Calculated properties

According to hybrid DFT (HSE06), the complex formed by a substitutional Mg impurity at the Hf site and a substitutional S impurity at the O site in monoclinic HfO2 (q = +1, S = 1/2, 3-fold coordinated O site with a mean Hf–O distance of 2.08 Å, approximate C1 symmetry) (remark: this charge is never the stable one) has an integrated spin density summed over all Hf sites of 0.03 electrons, an integrated spin density summed over all Mg sites of 0.00 electrons, an integrated spin density summed over all O sites of 0.37 electrons and an integrated spin density summed over all S sites of 0.61 electrons.
According to DD-r2SCAN, C on Al's site next to Ge on Al's site in α-Al2O3 (space group R-3c) (in its lowest form at each charge) (remark: not checked against measurements) has a lowest eigenvalue of the elastic dipole tensor in charge state 0 (positive for lattice expansion) of -0.5 eV, an intermediate principal elastic dipole component, charge 0 (sign convention: positive = expansive) of -0.5 eV and a largest principal value of the elastic dipole tensor in charge state 0 (positive for lattice expansion) of 5.5 eV.
According to HSE06 ΔSCF on r2SCAN+rVV10 geometries, a Si atom (in H8NSi3; bonded to 3 H and N) of reacted trisilylamine (split into H8NSi3 (on Cu and O) and H (on Cu)) on pristine Cu2O (111) facet (adsorption density 0.81 nm⁻²) (remark: its lab check passed, but had no case like this; another termination may be more stable; the surface is metastable, as it has a lower form; other products may be lower) has a binding energy E_b of the silicon 2p3/2 level with respect to the vacuum level of the surface without adsorbates (calibrated to one measured line) of 106.57 eV.
According to r2SCAN+rVV10, the band of the symmetric Si-Cl stretch of Cl bonded to Si (mixed with the Si-Si stretch of Si bonded to three Cl and Si; the highest in wavenumber of 3 such; one mode per cell) at the reacting site after the step O-H* + Si2Cl6 → O-Si(SiCl3)Cl2* + HCl (SiCl3 = trichlorosilyl) on a-InGaZnO4 with 6.9 surface OH sites per nm² (1.2 nm² supercell) (remark: such values missed their lab check in r2SCAN+rVV10; one small patch, and a learned potential made the glass; the product may have lower forms) has a harmonic frequency ω of 610 cm-1 and a harmonic frequency of the deuterated isotopologue (D replacing H) of 610 cm-1.
At the ωB97M-V//ωB97X-D3(BJ) level, the gas-phase dissociation MnCp(CO)2(CNMe)⁺ → Mn(CO)2(CNMe)⁺ + Cp (CNMe: methyl isocyanide) (remark: not checked against measurements; the double hybrid and the other functionals disagree) shows a dissociation energy at 0 K of 3.33 eV.
According to optB88-vdW//rev-vdW-DF2, the reaction OH* → H* + O* on Al/Cu-terminated θ-CuAl2(101) (remark: the same calculation in rev-vdW-DF2 missed its lab check) has an activation energy from the adsorbed reactant of 0.78 eV.
According to r2SCAN ΔSCF, an O atom (neighbours Zn at 2.07 Å (which has 4 O), In at 2.11 Å (4 O), In at 2.12 Å (4 O), Zn at 2.23 Å (4 O); 2.32 Å from the defect) at an O vacancy (charge +2; the missing O was bonded to 3 In and 1 Zn; nearest metals In at 2.3 Å, In at 2.4 Å, In at 2.7 Å, Zn at 2.8 Å and Zn at 3.2 Å) in amorphous indium zinc oxide with an atomic In:Zn ratio of 1:5 (remark: not checked against measurements; a learned potential made the glass; without the cell's charged background, about 0.2 eV higher per unit of positive charge) has an O 1s XPS binding energy shift vs. the mean over O atoms in the defect-free film of 0.60 eV.
At the DFT (r2SCAN) level, Fe migration by the vacancy mechanism in TaC (space group Fm-3m) (on C's site, paired with a vacancy of C) (remark: not checked against measurements; activation energies built on it missed their lab check) shows a 3D migration barrier of 2.37 eV and a highest transition-state energy among the impurity hops, referenced to the ground-state impurity–vacancy complex of 1.44 eV.
According to rev-vdW-DF2, an ordered monolayer of the phosphonic acid C10H6F17O3P (R-PO(OH)2 → RPO3H* + ½ H2, R = 1H,1H,2H,2H-perfluorodecyl) on clean rhenium (0001) surface (surface density 3.81 molecules per nm², 1 in each cell) has a number of gauche dihedrals in the tail chains of 0 per cell, an average number of molecule–surface bonds of 3 per molecule and an average O–Re bond length (molecule–surface) of 2.30 Å.
According to harmonic transition-state theory on optB88-vdW//rev-vdW-DF2, the surface dissociation step HfH(NH)* + * → Hf(NH)* + H* on Hf/N-terminated HfN(100) (remark: the same calculation in rev-vdW-DF2 missed its lab check on barriers) has a lg(k_fwd/s⁻¹) at 200 °C of 2.9, a lg(k_fwd/s⁻¹) at 300 °C of 4.8, a lg(k_fwd/s⁻¹) at 400 °C of 6.1 and a log10 of the reverse rate constant in s⁻¹ at 300 °C, per site at unit coverages of 10.4.
According to DD-PBE0 on HSE06 geometries, the complex formed by substitutional S and substitutional Se in c-Si (charge +1, spin 1/2, about C3v symmetry, nucleus: Si with 1 S at 2.29 Å and 3 Si at 2.33 to 2.36 Å, with the most spin, mean of 3 alike) (remark: probably depends on the cell's size; sensitive to the k-mesh) has a local spin population from Voronoi analysis of 0.055 electrons.
According to DFT (r2SCAN), an O atom (bonded to 1 In, 1 Ga and 1 Zn; 3.90 Å from the defect) at an O vacancy holding one H (charge +1; as H on metal; the missing O was bonded to 2 Ga and 2 Zn; nearest metals Zn at 1.7 Å, Ga at 1.9 Å, Ga at 2.3 Å, Zn at 2.4 Å and Ga at 3.4 Å) in amorphous mixed oxide of indium, gallium and zinc in the atomic proportions 1:3:2 (remark: not checked against measurements; a learned potential made the glass; without the cell's charged background, about 0.2 eV higher per unit of positive charge; with the core hole its sign may differ) has an O 1s binding energy shift in the initial-state approximation, relative to the O mean in the pristine film of -0.08 eV and an initial-state ΔBE(O 1s) vs. the same atom without the defect of 0.00 eV.
At the rev-vdW-DF2 level, antiparallel bilayer GeI2 with AbC AcB stacking (bottom-up stacking notation, uppercase anions) (remark: not checked against measurements; sensitive to the choice of valence shells) shows an interlayer spacing d (between the facing atomic planes) of 3.377 Å.
According to HSE06//r2SCAN+rVV10, GaN(0001) with 75% of the surface Ga atoms terminated by OH and 25% by H2O, after adsorption of 1.9 HF/nm² (surface unit cell of 1.05 nm²) (remark: a rebuilt layer, which a real surface needn't reach; the polar slab has an unscreened field; the starting surface has a lower form) has a LUMO level of the upper half of the slab relative to vacuum of -3.08 eV.
According to RPBE//r2SCAN+rVV10, the 4H-SiC(000-1) slab whose top C atoms each carry one H, after adsorbing 3.1 HCl per nm² (surface unit cell of 0.98 nm²) (remark: a rebuilt layer, which a real surface needn't reach; on the hexagonally stacked one of this polytype's two terraces; r2SCAN+rVV10 missed its lab check on level shifts) has a ΔE_vac vs. the unmodified surface (referenced to the potential deep in the slab) of 0.88 eV.
According to HISS, a Si dangling bond (backed by three Si) with B in place of the Si near the interface of Si2N2O on Si(001) (1.0 Å into the Si from interface 2) (remark: one site in one model; not checked against measurements) has a passivation reaction energy (negative if exothermic) exchanging atoms with α-rhombohedral B and Si (Fermi level at mid-gap of Si) of 1.04 eV.
At the rev-vdW-DF2 level, Al(acac)(CH3)(a) → Al(acac)(a) + CH3(a) at Ru(10-11) (acac: acetylacetonate) (remark: this method puts whole depositions too far uphill) shows a ΔE_rxn (species adsorbed separately) of -0.05 eV.
At the r2SCAN+rVV10 level, the reaction C2H5* + H* → C2H6(g) (recombinative desorption) at two neighbouring top atoms (Al-C2H5 and Al-H) on AlN(0001) surface with spectator H adatoms away from the reaction site (θ(H) = 3/4, in-plane cell area 1.00 nm²) shows a zero-point vibrational energy (ZPVE) correction to the reaction energy for forming the separated products of 0.03 eV.
At the DFT (r2SCAN) level, Y/V co-substituted Pca2₁ HfO2 (Y on 9.38% of cation sites, V on 9.38% of cation sites) (σ = 0, Hf26Y3V3O64 SQS (one configuration), lowest path found for P reversal of 32 f.u., no constraint on the path) (remark: not checked against measurements; the path passes a structure below both polar states) shows an activation barrier for ferroelectric switching of 21.3 meV per formula unit.
According to LC-ωPBE-D3(BJ)/SMD//B3LYP-D4, the aqueous cleavage of the Al-N bond of Al(OH)2(H2O)-NHAl(OH)2(H2O) (a cluster model of AlN) by oxalic acid (3 further explicit waters, etchant at 1 mol/L, a path on which the metal first binds the new group) (remark: this method missed its lab check; the metal has fewer neighbors than in many solids, so may react far more easily than its film; the metal may hold too few waters; ωB97M-V's barriers on metals are below measured ones; forms with a further bridge, which can be much lower, were left out) has a ΔG‡ at 25 °C (maximum rise in G from the reactants or any prior minimum) of 76.9 kJ/mol and a log10 of the Eyring rate constant per bond (s⁻¹) at 25 °C and 1 M etchant of -0.7.
According to B3LYP-D4/C-PCM, the first intermediate on the aqueous Si–N cleavage pathway for NH3-assisted water attack on the silicon nitride cluster Si(OH)3-NHSi(OH)3 (3 further explicit waters, etchant at 1 mol/L, associative path; at this point: adduct) has a Si–N_LG distance (LG: leaving group) of 1.755 Å.
At the r2SCAN+rVV10 level, a parallel-plate capacitor of wurtzite-type Al0.67Sc0.33N(0001) with both Mo(110) plates grounded (8 cation planes thick, ordered alloy with zigzag chains of the rarer cation, bcc Mo strained to fit the film, abrupt single-domain model, with Ta in place of the metal of the electrode's first plane at its top interface, polarized toward the top interface, at the interface that the polarization points toward) (remark: not checked against measurements) shows an areal density of contacts between nitrogen in the film and tantalum in the electrode of 1.2 per nm², a minimum N(film)–Ta(electrode) interatomic distance d_min of 2.89 Å, an avg. contact length, film N to electrode Ta of 2.89 Å, an areal density of contacts between aluminum in the film and tantalum in the electrode of 16.9 per nm², a minimum Al(film)–Ta(electrode) interatomic distance d_min of 2.89 Å and an avg. contact length, film Al to electrode Ta of 3.09 Å.
According to DFT (r2SCAN), a Ga atom (bonded to 5 O; 3.28 Å from the defect) at an O vacancy holding one H (charge +1; as H on metal; the missing O was bonded to 3 In; nearest metals In at 2.0 Å, In at 2.1 Å, In at 2.3 Å, Zn at 2.8 Å and Ga at 3.3 Å) in amorphous mixed oxide of indium, gallium and zinc in the atomic proportions 3:1:1 (remark: not checked against measurements; a learned potential made the glass; includes a lasting rearrangement of the glass; without the cell's charged background, about 0.2 eV higher per unit of positive charge; with the core hole its sign may differ) has a Ga 1s binding energy shift in the initial-state approximation, relative to the Ga mean in the pristine film of -0.17 eV and an initial-state ΔBE(Ga 1s) vs. the same atom without the defect of 0.00 eV.
At the PBE0-D3(BJ)//ωB97X-D3(BJ) level, the gas-phase reaction MoO2Br2 + Si(OOH)(OSiH3)3 → MoO(OOSi(OSiH3)3)(OH)Br2 (second reactant: a molecular model of a hydroperoxide; surface modeled: silica) (remark: not checked against measurements; the new group bends back onto the metal, which a surface may not allow) shows an enthalpy of reaction at 298 K of -19.0 kJ/mol.
At the PBEsol on rescaled r2SCAN geometries level, a free-standing 0.55 nm diameter [110] nanowire of W2N (space group I41/amd) (12 atoms per repeat, as W8N4) (remark: not checked against measurements; partly reconstructed from the ideal cut) shows an E − E_bulk per atom at 0 K of 1.611 eV per atom and an excess energy per unit nominal surface area at 0 K of 2.97 J/m2.
At the r2SCAN ΔSCF level, an O atom (of a hydroxyl; neighbours Ga at 2.02 Å (which has 6 O), In at 2.26 Å (5 O), In at 2.35 Å (7 O); H at 0.994 Å; 0.99 Å from the defect) at interstitial H (charge -1; as a hydroxyl; nearest metals Ga at 2.3 Å, Ga at 2.5 Å, In at 2.5 Å, Ga at 2.9 Å and In at 3.0 Å) in amorphous indium gallium oxide with an atomic In:Ga ratio of 1:2 (remark: a learned potential made the glass; metals trap two of the electrons, and in HSE06 such forms are almost never as stable as charge +1; includes a lasting rearrangement of the glass; without the cell's charged background, about 0.2 eV higher per unit of positive charge) shows an O 1s XPS binding energy shift vs. the mean over O atoms in the defect-free film of 0.90 eV.
At the HSE06 on r2SCAN geometries level, an O atom (bonded to 3 Ga at 1.86 to 1.91 Å) (the higher in coupling of 2 such) in amorphous indium gallium oxide with an atomic In:Ga ratio of 1:5 (quenched sample no. 8, free of defects) (remark: such values missed their lab check; a learned potential made the glass) shows a ¹⁷O quadrupolar coupling constant C_Q of 6.61 MHz.
At the rev-vdW-DF2 level, the band of the N-H stretch of weakly hydrogen-bonded NH2 bonded to Hf and Si (the lower in wavenumber of 2 such; one mode per cell) at the reacting site after the step N-H* + Hf(NEtMe)4 → N-Hf(NEtMe)3* + HNEtMe on (101) facet of SiO2 (α-cristobalite) terminated by NH2 at an areal density of 4.9 nm⁻² (1.6 nm² supercell) (remark: such values missed their lab check in r2SCAN+rVV10; one of several forms of this termination; the product may have lower forms) shows a harmonic frequency ω of 3160 cm-1.
At the hybrid DFT (HSE06) level, Ca on Al's site in zinc-blende AlP (space group F-43m) (remark: not checked against measurements) shows a ZPL energy for electron capture by the 0 charge state of 1.71 eV, a relaxation energy E_rel (electron capture, initial charge 0) of 0.35 eV, an avg. phonon energy (e⁻ capture at q = 0) of 34 meV, a lower bound on the Huang–Rhys factor S for electron capture in charge state 0 of 10.3, a classical barrier for nonradiative electron capture in the 0 charge state of 1.32 eV and a PL peak position for radiative electron capture by the 0 charge state of 1.36 eV.
At the level of a mean-field microkinetic model on RPBE//rev-vdW-DF2 (worse than guessing on published processes), thermal ALD of RuAl on Al/Ru-terminated RuAl(110) from Ru(acac)3, then Al(CH3CH(CH2)CH3)3 (doses: 10 Pa for 2 s then 100 Pa for 10 s, with 5 s purges, acac: acetylacetonate) (remark: this model missed its lab check; the precursor already loosens a ligand as it lands; the model has no sink for the precursor's carbon, so any that stays limits growth; no growth of RuAl, with solid C favoured; that may be false, as this functional puts deposition too far uphill; not yet steady) shows a net Al GPC at 200 °C of 0.0099 atoms/nm² and a net Ru GPC at 200 °C of 0.00 atoms/nm².
According to r2SCAN+rVV10 with HSE06 band edges, a substitutional vanadium impurity at the Mg site in ordered Mg0.75Cd0.25Te (space group #215) (ordered alloy) (remark: spin-orbit coupling matters here, and is left out; less sure for a partly filled d or f shell; the host's gap may be too narrow; this method missed its lab check) has a (+1/0) CTL above the VBM of 1.26 eV and a (+1/0) CTL below the CBM of 1.50 eV.
According to PBEsol on HSE06 geometries, a substitutional Hg impurity at the Ge site in rutile GeO2 (charge +1, spin 1/2, about D2h symmetry, nucleus: Hg with 6 O at 2.00 to 2.08 Å, part of the defect and with the most spin) has a local spin population from Voronoi analysis of 0.237 electrons.